We ran DFT (r2SCAN) on an added Si atom (bonded to 2 O at 1.66 to 1.68 Å and 2 N at 1.74 to 1.77 Å; 0.9 Å outside the electrode's outer plane) at Si on Ti's site (0.9 Å outside the electrode's outer plane) in a stack of amorphous HfO2 between TiN(001) electrodes with 5.2 more O per nm² (remark: one small model of the interface; the stack has a lower, rebuilt form; includes a wider rearrangement of the stack; atoms move off their sites) and found that its net atomic charge of Si from Bader analysis of the ground state is 3.22 e.

We ran ωB97X-D3(BJ) on the gas-phase transition state leading from Ru(CO)4 and Si2H6 to the oxidative-addition product Ru(SiH3)2(CO)4 (singlet path) and found that its Si···Si distance (breaking bond) is 2.37 Å, its Mayer bond order for the silicon–silicon bond being cleaved is 0.81, its Ru-Si distance (shorter forming bond) is 2.75 Å, its Ru-Si Mayer bond order (shorter forming bond) is 0.30, its Ru-Si distance (longer forming bond) is 2.91 Å and its Ru-Si Mayer bond order (longer forming bond) is 0.22.

When F atom adsorbed on bare NiO(100) (coverage 0.73 per nm²) is calculated with r2SCAN+rVV10 (remark: the gap nearly closes, so it's sensitive to the cell and method; no Hubbard U), the non-local van der Waals contribution to the adsorption energy is -0.06 eV, the adsorption-induced change in zero-point energy is 0.04 eV and the highest-frequency harmonic mode of the adsorbate is 560 cm^-1.

When the gas-phase reaction [CaH2]2 → 2 CaH2 is calculated with a collision-limit estimate on CCSD(T)//PBE0-D3(BJ) (remark: not checked against measurements), the log₁₀ of the upper-bound high-pressure-limit rate coefficient in s⁻¹ at 200 °C is -6.8, the log₁₀ of the upper-bound high-pressure-limit rate coefficient in s⁻¹ at 300 °C is -2.6 and the log₁₀ of the upper-bound high-pressure-limit rate coefficient in s⁻¹ at 400 °C is 0.4.

We ran DFT (r2SCAN) on non-polar orthorhombic (Pbcn) HfO2 with Mo on 6.25% of the cation sites and compensating vacancies on 3.12% of the cation sites (stress-free, one quasi-random Hf29Mo2O64 cell) (remark: not checked against measurements) and found that its shortest cell edge in the pseudocubic setting is 4.905 Å, its intermediate pseudocubic lattice constant is 5.196 Å and its largest pseudocubic lattice parameter is 5.722 Å.

When a Ga atom (bonded to 5 O at 1.86 to 2.12 Å; 5.2 Å into the amorphous InGaZnO4 from the interface) in a stack of amorphous SiO2 on amorphous InGaZnO4 is calculated with HSE06 ΔSCF (remark: atoms' shifts narrowly missed their lab check; one small model of the interface), the core-level shift (CLS) of Ga 2p from its mean binding energy at interior sites of the amorphous InGaZnO4 is 0.01 eV.

We ran DFT (r2SCAN) on Al on the Si site in GeSi3 in P-4m2 (an ordered alloy, on the 2g site with 2 Si + 2 Ge neighbours at a mean 2.38 Å) (remark: may be far off, from a poor partition) and found that its Bader charge of the Al atom in charge state -1 is 1.98 e.

We ran DFT (r2SCAN) on the 12 O atoms (those within 4 Å of the defect) at an O vacancy (charge 0; the missing O was bonded to 3 In and 1 Zn; nearest metals In at 1.5 Å, In at 2.0 Å, Zn at 2.8 Å, In at 2.8 Å and In at 3.3 Å) in a-InGaZnO4 at a low density of 5.24 g/cm³ (remark: not checked against measurements; a learned potential made the glass) and found that its mean initial-state O 1s core-level shift (CLS) in binding energy vs. the same atoms without the defect is -0.06 eV.

We ran DFT (PBEsol) on Ga3Pt2 in P-3m1 (r2SCAN structure) and found that its (ρ₀λ)_a, constant mean free path is 14.6 ×10⁻¹⁶ Ω m², its ρλ along the c axis at constant λ is 26.5 ×10⁻¹⁶ Ω m² and its resistivity times electron mean free path (same λ for all states, from the directional mean of the conductivity) is 17.2 ×10⁻¹⁶ Ω m².

We ran scalar-relativistic r2SCAN on an isolated system of one neutral calcium atom and one neutral copper atom (lowest electronic state found, spin-unrestricted) and found that its mean-square total spin ⟨S²⟩ at a distance of 1.1 Å is 0.77, its mean-square total spin ⟨S²⟩ at a distance of 1.2 Å is 0.77, its mean-square total spin ⟨S²⟩ at a distance of 1.3 Å is 0.77, its mean-square total spin ⟨S²⟩ at a distance of 1.4 Å is 0.77, its mean-square total spin ⟨S²⟩ at a distance of 1.5 Å is 0.77 and its mean-square total spin ⟨S²⟩ at a distance of 1.6 Å is 0.76.

We ran transition-state theory on optB88-vdW//r2SCAN+rVV10 on the reaction SiMe3(NMe2) → C5H14NSi* + H* (by C-H scission; SiMe3(NMe2) = (dimethylamino)trimethylsilane) on clean CoSi2(111) terminated by a Si-Co-Si trilayer (1.10 nm² cell, gas at 10 Pa) (remark: r2SCAN+rVV10 missed its lab check on sticking probabilities) and found that its E_a(from adsorbed state, 250 °C) in the Arrhenius rate law is 0.53 eV, its log10 of the surface reaction rate constant relative to the adsorbed state, k in s⁻¹, T = 250 °C is 9.7, its log10 of the rate constant of the reverse reaction in s⁻¹ at 250 °C is 8.6 and its log10 of the fraction of impinging molecules that react at 250 °C is -1.2.

When a hydroxyl's O at interstitial H (charge +1) in amorphous indium gallium zinc oxide with an atomic ratio of In:Ga:Zn = 1:3:2 is calculated with LAK with a full core hole on r2SCAN geometries (remark: such values missed their lab check; a learned potential made the glass), the maximum over 16 sites of the intensity-weighted mean energy of the O K-edge absorption in the 528–548 eV range, with 1 eV broadening and calibration to the measured ZnO peak is 539.91 eV, the 1σ spread of the O K-edge absorption centroid over 16 sites is 0.28 eV, the site-averaged O K-edge onset shift ΔE_onset (16 sites, relative to the same atom in the defect-free cell) is 1.88 eV, the displacement of the oxygen K-edge absorption threshold energy from the same atom's defect-free value, minimum over 16 sites is 1.25 eV, the O K-edge absorption onset shift relative to the same atom without the defect, maximum over 16 sites is 2.36 eV and the 1σ width of the distribution of O K-edge absorption onset shifts over 16 sites is 0.35 eV.

We ran hybrid DFT (HSE06) on an O vacancy with extra SH, near the a-Al2O3/a-InGaZnO4 interface (0.6 Å into the amorphous Al2O3 from interface 1) (remark: one site in one model; the passivant doesn't stay bonded at the defect) and found that its total spin magnetization in charge state +1 is 0.00 μ_B.

When the reaction O-H* + Ru(EtCp)(dmpd) → O-Ru(EtCp)* + Hdmpd (Ru(EtCp)(dmpd) = (2,4-dimethylpentadienyl)(ethylcyclopentadienyl)ruthenium) at a full inhibitor layer of butylphosphonic acid (bound by BuPO3H2 + OH* → PC4H10O3* + H2O; 0.7 per nm²) on methylated amorphous SiO2 (a model of SiOCH), with 2.8 Si-CH3 and 1.4 OH per nm² (1.45 nm² cell, gas at 10 Pa) is calculated with transition-state theory on ωB97M-V//r2SCAN+rVV10 (remark: not checked against measurements; from a constrained structure, not a true saddle; one patch of a glass that a learned potential made; the slab may have a lower form; the top may be a constrained point on the way into the layer; with estimated vibrations), the base-10 logarithm of the per-site net rate in s⁻¹ at 150 °C, assuming no competing reactions is -17.3, the base-10 logarithm of the per-site net rate in s⁻¹ at 250 °C, assuming no competing reactions is -14.2 and the base-10 logarithm of the per-site net rate in s⁻¹ at 350 °C, assuming no competing reactions is -12.1.

When RuO4 adsorbed on a-TiO2 with an OH site density of 4.1 sites/nm² (1.46 nm² cell, gas at 10 Pa) is calculated with transition-state theory on optB88-vdW//r2SCAN+rVV10 (remark: not checked against measurements; one patch of a glass that a learned potential made), the base-10 logarithm of the equilibrium fractional coverage of the intact adsorbate at 250 °C, without reactions is -7.2.

We ran RPBE//r2SCAN+rVV10 on the reaction GeH4(g) → GeH3* + H* (dissociative adsorption) at neighbouring atoms of two dimers in one row (bare Si and bare Si) on clean Si(001) 2×1 (2.36 nm² cell) (remark: not checked against measurements) and found that its ΔE_ads before reaction (negative if bound) is -0.04 eV and its reaction energy at the most stable site found, from separated reactants to product is -1.48 eV.

We ran BEEF-vdW on rescaled rev-vdW-DF2 geometries on Ge in place of one Si atom 4.4 Å below the Si-terminated C54-TiSi2(111) surface (axes a < b < c) (remark: the same calculation in rev-vdW-DF2 missed its lab check on pure metals; the clean surface is partly reconstructed) and found that its E_sub (Ge replacing Si, solid Ge and Si as references) is 0.40 eV.

When an O atom (bonded to 1 In, 1 Ga and 1 Zn; 3.67 Å from the defect) at an O vacancy (charge 0; the missing O was bonded to 4 Zn; nearest metals Zn at 1.7 Å, Zn at 1.8 Å, Zn at 2.0 Å, Zn at 2.1 Å and Zn at 2.8 Å) in amorphous indium gallium zinc oxide with an atomic ratio of In:Ga:Zn = 1:1:4 is calculated with DFT (r2SCAN) (remark: not checked against measurements; a learned potential made the glass; with the core hole its sign may differ), the initial-state O 1s core-level shift (CLS) from the mean O binding energy in the defect-free film is -0.16 eV and the defect-induced initial-state shift in the O 1s binding energy of the same atom is 0.01 eV.

When H substituting for O in a stack of amorphous Al2O3 sandwiched between Mo(110) electrodes, with 6.2 nm⁻² of excess O (1.0 Å from the electrode's outer plane at interface 1, at a site bonded to 1 Al + 3 Mo, 8.9×10¹³ per cm²) is calculated with hybrid DFT (HSE06) (remark: one site in one model; not checked against measurements), the formation energy at the Fermi energy of the electrode, using H2 and O2 molecules as chemical potential references is 3.08 eV.

We ran r2SCAN+rVV10 on BuNH2 adsorbed on Ru(0001), with a quarter layer of O in hcp hollows (2×2) (coverage 0.99 per nm², intact) and found that its net atoms-in-molecules (Bader) charge on the adsorbate is 0.16 e and its Δφ upon adsorption is -1.04 eV.

We ran DFT (r2SCAN) on an interstitial N2 molecule in amorphous In-Ga-Zn oxide (In:Ga:Zn = 2:1:2) (charge 0, as an N2 molecule, with N bonded to no metal, and N bonded to no metal) (remark: a learned potential made the glass) and found that its N–N bond length is 1.094 Å, its wavenumber of the highest harmonic normal mode of the defect in a frozen host is 2394 cm^-1 and its mean Bader charge on those nitrogen atoms is -0.03 e.

We ran rev-vdW-DF2 on adsorbed NH2NH on Mo(110) with preadsorbed F at 10.7 atoms/nm² (1.12 nm² cell) (remark: the layer has a lower arrangement that the search missed) and found that its net QTAIM charge on the adsorbate is -0.32 e, its work function shift upon adsorption is -0.62 eV and its harmonic ν_max of the adsorbate is 3347 cm^-1.

We ran r2SCAN+rVV10 on SrTiO3 with the perovskite structure ((001) film at -2% biaxial strain, space group I4cm) (remark: not checked against measurements) and found that its ECN of Ti is 5.8, its maximum displacement of titanium atoms from their ideal sites is 0.11 Å and its maximum displacement of oxygen atoms from their ideal sites is 0.23 Å.

We ran r2SCAN+rVV10//rev-vdW-DF2 on the reaction CHCCCHCHC* → CCHCHC* + CHC* on Rh(211) (remark: not checked against measurements; the slab's lower magnetic state isn't used) and found that its reaction energy with each species adsorbed separately is -0.87 eV.